Calculated properties

sapphire (aluminum(III) oxide), carbon incorporated on the aluminum sublattice, spin-1/2 center with charge +2 and roughly C1 symmetry / r2SCAN on HSE06 geometries / sum of Al atomic spin populations: -0.02 electrons / sum of C atomic spin populations: 0.00 electrons / sum of O atomic spin populations: 1.02 electrons